Formula  System  Theory  Remark  Decadic logarithm of the rate of passage over the barrier (s⁻¹ per empty site) starting from gas at 1 Torr and 100 °C  Decadic logarithm of the rate of passage over the barrier (s⁻¹ per empty site) starting from gas at 1 Torr and 200 °C  Decadic logarithm of the rate of passage over the barrier (s⁻¹ per empty site) starting from gas at 1 Torr and 300 °C  Decadic logarithm of the rate of passage over the barrier (s⁻¹ per empty site) starting from gas at 1 Torr and 400 °C  log10 k for the surface reaction of the adsorbed reactant (k in s⁻¹, 100 °C)  log10 k for the surface reaction of the adsorbed reactant (k in s⁻¹, 200 °C)
(101) surface of α-cristobalite SiO2 with 4.9 Q³ silanols per nm²  reaction O-SiH2(NEt2)* + H2O → O-SiH(NEt2)(OH)* + H2 (co-reactant's ligand exchange; following O-H* + SiH2(NEt2)2 → O-SiH2(NEt2)* + HNEt2; the grafted Si is bonded to one O of the surface), 1.63 nm² cell  transition-state theory on HSE06-D3(BJ)//r²SCAN+rVV10 with a CCSD(T) cluster correction  r2SCAN+rVV10 missed its lab check on barriers; a higher saddle may lie on the way  -13.6  -10.6  -8.6  -7.2  -11.5  -6.7